DFT results

- hydroxylated hexagonal La2O3(0001) (10.0 OH/nm²), surface O atom (bonded to O and 3 La; 2.6 Å below the adsorbate-free surface's top heavy atom) beside reacted Cl2 (split into 2 × Cl (on La)), coverage 0.83 per nm²: HSE06 ΔSCF on r²SCAN+rVV10 geometries (remark: its lab check passed, but had no case like this; one of several forms of this termination; the surface is metastable, as it has a lower form; the substrate's O line converged slowly; other products may be lower; a little less sure, as it converged slowly) core-level O 1s binding-energy shift (relative to the substrate's own line) 2.89 eV